Simulation summary

At the PBEsol level, HfZr3Si2Ge2 in Pm shows a calculated band gap of 0.00 eV.
At the LDA level, U2SbN2 in P-3m1 shows a density of states within about 0.2 eV of the Fermi level of 2.039 states/eV per atom, a spin polarisation near the Fermi level of 28.17 % and a largest spin moment on one atom of 0.498 μB.
At the r2SCAN level, SnPb4Se5 in R-3m (+1.2% uniaxial strain along [1-100]) shows a volume of 29.2 Å³ per atom.
At the GFN1-xTB (tight binding) level, Ni2Co3RuSi4 in P2/m shows a volume of 12.8 Å³ per atom.
According to LDA, BiGa2MnO8 in Cmmm, No. 65 (on the lattice of MnGa2SbO8) has a net magnetic moment of 0.16 μB per atom.
At the GW (G0W0@r²SCAN) level, Ba5Se4Te in I4/m, No. 87 shows a calculated band gap of 3.23 eV.
At the r2SCAN level, V2Ru in P-3m1 shows a density of states within about 0.2 eV of the Fermi level of 0.733 states/eV per atom and a mean Fermi velocity of 4.280 10⁵ m/s.
According to CHGNet 0.3.0 (machine-learned potential), CuPtSr2 in P63/mmc, No. 194 (+1.5% biaxial strain in the (0001) plane) has an energy relative to the unstrained cell of 3.161 meV/atom and a mean in-plane stress, positive in tension of 1.026 GPa.
At the PBEsol+D3 level, PbKF3 in Pm-3m, No. 221 shows an elastic constant C44 of 2.34 GPa, a Poisson's ratio (Hill average) of 0.383, a longitudinal speed of sound in a polycrystal of 3.807 km/s, a transverse speed of sound in a polycrystal of 1.657 km/s and an elastic Debye temperature of 201.3 K.
According to r2SCAN, WMoBa6O12 in R-3, No. 148 (-2% biaxial strain in the (10-10) plane) (remark: doubtful: two programs disagree under PBEsol) has an energy relative to the unstrained cell of 5.849 meV/atom.
At the HSE06 level, ZnAl2SnN4 in I-42m shows a calculated band gap of 2.93 eV.
According to PBEsol, AuRh8 in I4/mmm, No. 139 has a volume of 13.9 Å³ per atom.